Simulation summary

densified vitreous SiO2, one H2 molecule, guest at the saddle point in one glass model's migration bottleneck, inside a ring with 6 Si and 6 O members, centred 1.82 Å from the nearest atom before gas insertion, tightest contact H to O 2.25 Å by r2SCAN+rVV10 (remark: the glass is a bond-switching model) => q_Bader(molecule) 0.01 e, molecular bond length d 0.736 Å, Δr_max of the host atoms 0.51 Å, distortion energy of the glass matrix 0.22 eV